Calculated properties

r2SCAN run on BaPbHf2(BO3)4 (P-1) finished: K_0 = 107 GPa
r2SCAN run on TiZr15Zn16N32 (Pm, no. 6) finished: K_0 = 146 GPa
r2SCAN+D4 run on GeSbSe (Pnna) finished: K_0 = 22 GPa
r2SCAN+rVV10 run on CaYBiTe2 (P4/nmm) finished: K_0 = 53 GPa
r2SCAN run on Ti2Mg4O5N (P-3m1, no. 164) finished: K_0 = 192 GPa
r2SCAN+rVV10 run on GaInTl2Te4 (P4/nbm, no. 125) finished: K_0 = 28 GPa
r2SCAN+U run on NiK2O2 (Pa-3, no. 205) finished: K_0 = 19 GPa
r2SCAN run on SnTiF6 (P1, no. 1) finished: K_0 = 13 GPa